Compound & Symmetry & System & Functional & Remark & Result \\
\hline
cubic Al3Sc & Pm-3m, No. 221 & randomly placed Al vacancies, 2.9 per 100 lattice sites, or 4% of the Al sites & DFT (PBEsol) & - & typical distance from Sc to the nearest Sc 4.05 Å; typical distance from Sc to the nearest Al 2.87 Å; typical distance from Al to the nearest Al 2.86 Å \\
Ge(100)-(2×1), with one OH and one H on each dimer, and every OH on the same side of the row & - & band of the skeletal bend at Mo bonded to Cl and three O (mixed with the skeletal bend at Ge bonded to three Ge and O; the lower in wavenumber of 2 such; one mode per cell) at the reacting site after the step O-H* + MoO2Cl2 → O-MoO2Cl* + HCl, 1.3 nm² cell & r²SCAN+rVV10 & the product may have lower forms & share of the named motion in the band 56 % \\
the gas-phase dissociation MoCp2(OH)2 → MoCp2(OH) + OH & - & - & r²SCAN-D4//ωB97X-D3(BJ) & not checked against measurements & bond dissociation energy at 0 K 3.04 eV \\
amorphous Al2O3 between TiN(001) electrodes with 5.2 more O per nm² & - & O atom (bonded to 1 Al at 1.81 Å and 2 Ti at 1.88 to 1.97 Å; 3.0 Å from the defect's centre; 1.8 Å into the amorphous Al2O3 from the electrode's outer plane) at interstitial O (2.1 Å into the amorphous Al2O3 from the electrode's outer plane) in a stack & r²SCAN ΔSCF & atoms' shifts narrowly missed their lab check; one small model of the interface; the stack has a lower, rebuilt form; includes a wider rearrangement of the stack; atoms move off their sites & core-level O 1s binding-energy shift (relative to the same atom without the defect) 0.71 eV \\
aqueous reaction H2O2 + H15FOSi10 (SMILES O[Si]1(F)[SiH]2[SiH2][SiH]3[SiH2][SiH]([SiH2]2)[SiH2][SiH]1[SiH2]3) → H2O + H15FO2Si10 (SMILES O[Si]1(F)O[SiH]2[SiH2][SiH]3[SiH2][SiH]([SiH2]2)[SiH2][SiH]1[SiH2]3) & - & undissociated molecules at 1 mol/L in pure water, no explicit solvent & ωB97M-V/SMD//B3LYP-D4 & checked against only a few measurements & Gibbs energy of reaction at 25 °C -516.9 kJ/mol; electronic energy of reaction -532.4 kJ/mol \\
the reaction MoONCl2* → MoOCl2* + N* on Mo/N-terminated β-Mo2N(001) & - & - & harmonic transition-state theory on optB88-vdW//rev-vdW-DF2 & the same calculation in rev-vdW-DF2 missed its lab check on barriers & log10 of the forward rate constant in s⁻¹ (200 °C) -4.3; log10 of the forward rate constant in s⁻¹ (300 °C) -1.2; log10 of the forward rate constant in s⁻¹ (400 °C) 1.0; log10 of the backward rate constant in s⁻¹ (300 °C, per site at unit coverages) 0.2 \\
an isolated pair of neutral V and Br atoms & - & lowest electronic state found, classical scattering by the repulsive part of the potential, Br striking V at rest, by laboratory energy & scalar-relativistic r²SCAN & not checked against measurements & nuclear stopping cross section (at 257 eV) 483 eV Å²; nuclear stopping cross section (at 771 eV) 884 eV Å²; nuclear stopping cross section (at 2569 eV) 1500 eV Å²; nuclear stopping cross section (at 7706 eV) 2210 eV Å² \\
gaseous BMe3(PH3) & - & name: trimethyl(phosphine)boron & B2GP-PLYP-D3(BJ)//ωB97X-D3(BJ) & not checked against measurements; the ion is at best metastable; a dipole-bound anion wouldn't show in this basis & adiabatic electron affinity (the anion is in loosely held pieces) -0.12 eV \\
zinc-blende InP & F-43m, No. 216 & Mg_{i} defect, in the lowest form on its migration path & HSE06 hybrid DFT & the same calculation in r2SCAN missed its lab check & isotropic principal value of the elastic dipole (positive if it expands the crystal) (charge +2, Fermi level at the valence band top) 8.2 eV \\
cubic zinc-blende AlN with 16.7% of the cations substituted by Ca and 16.7% by Si & - & stress-free, one quasi-random Al32Ca8Si8N48 cell & HSE06 on r²SCAN+rVV10 geometries & not checked against measurements & highest filled level relative to the wurtzite phase's (aligned at the anions) -0.15 eV; lowest empty level relative to the wurtzite phase's (aligned at the anions) -0.39 eV \\
CsCl-type IrGa & Pm-3m & r2SCAN structure & PBEsol + Boltzmann transport with a constant mean free path & the same calculation in r2SCAN missed its lab check; the mean Hall coefficient's sign depends on the scattering that is assumed & ordinary weak-field Hall coefficient at 295 K (negative if electron-like) -2.02 ×10⁻¹⁰ m³/C \\
one Pt atom on free-standing monolayer 1T-PtSe2 with one Pt vacancy & - & - & RPBE on r²SCAN+rVV10 geometries & the same calculation in r2SCAN+rVV10 missed its lab check & energy relative to the free atom (at the transition state for passing through) -2.53 eV; energy relative to an adatom on the pristine sheet (at the transition state for passing through) 0.05 eV \\
the reaction BH2OC(CF3)(CHC(CF3)(O))* → BHOC(CF3)(CHC(CF3)(O))* + H* on Ir(111) & - & - & optB88-vdW//rev-vdW-DF2 & the same calculation in rev-vdW-DF2 missed its lab check; a bond is so stretched that an adsorbate may be little more than its pieces; the saddle has no imaginary mode on a rigid slab; the barrier may be too low, as DFT didn't follow the whole path; the barrier may be far too high, as the path may not begin at the reactant's lowest pose & activation barrier from the adsorbed reactant 0.36 eV \\
NiCp2 adsorbed on Ni-terminated δ-Ni2Si(100) (axes b < a < c) & - & - & rev-vdW-DF2 & - & zero-point energy change on adsorption 0.01 eV; net Bader charge on the adsorbate -0.01 e; work function change on adsorption (one adsorbate per 1.57 nm²) -0.77 eV; highest harmonic wavenumber of the adsorbate 3160 cm-1 \\
a-SiO2 with 4.1 surface OH sites per nm² & - & band of the Si-O stretch of O bonded to Hf and Si (mixed with the antisymmetric Hf-O stretch of O bonded to Hf and Si; Si-O stretch of OH bonded to Si; the lower in wavenumber of 2 such; one mode per cell) at the reacting site after the step O-H* + O-HfCl3* → (O)2HfCl2* + HCl (earlier: HfCl4 binds at O-H and loses Cl as HCl), 1.5 nm² cell & DFT (PBEsol) & one small patch, and a learned potential made the glass; the product may have lower forms & mean length of the stretching bonds 1.625 Å \\
Si(111), with one H on each top Si atom, then modified (added HF: 3.5 per nm²) & - & recoil ejection of SiF3 from the surface, kick along the outward normal to the group SiF3 as a whole, which has 1 Si-Si bond to the surface and whose Si lies 0.93 Å below the highest atom, 1.15 nm² cell at 0 K & r²SCAN molecular dynamics & this method missed its lab check on differences between elements' cohesive energies; the threshold for a recoil of one of its atoms alone could be quite different & threshold recoil energy 4.48 eV; ratio of the threshold recoil energy to the frozen-atom removal energy 1.41 \\